r2SCAN predicts that LaIn3 in Pm-3m (on the lattice of CaIn3) (remark: without LO-TO splitting) has a top zone-centre optical mode of 156 1/cm.
MACE-MPA-0 (machine-learned potential) gives YPt3B2 in P6/mmm (remark: without LO-TO splitting) a top zone-centre optical mode of 514 1/cm.
PBEsol predicts that Ga5Sb2AsS3 in Pmm2 (remark: without LO-TO splitting) has a top zone-centre optical mode of 402 1/cm.
MACE-MPA-0 (machine-learned potential) predicts that AlAuSr2 in Amm2, No. 38 (remark: without LO-TO splitting) has a top zone-centre optical mode of 241 1/cm.
r2SCAN+D3(BJ) gives 1T-HfTe2 in P-3m1, No. 164 (remark: without LO-TO splitting) a top zone-centre optical mode of 182 1/cm.
vdW-DF2 predicts that In4AlP3Sb2 in I-4m2 (remark: without LO-TO splitting) has a top zone-centre optical mode of 302 1/cm.
PBEsol gives AuNiPd4Sn2 in Pmmm, No. 47 (remark: without LO-TO splitting) a top zone-centre optical mode of 208 1/cm.
r2SCAN predicts that Cd3Pb3S2Se4 in P-3m1, No. 164 (remark: without LO-TO splitting) has a top zone-centre optical mode of 242 1/cm.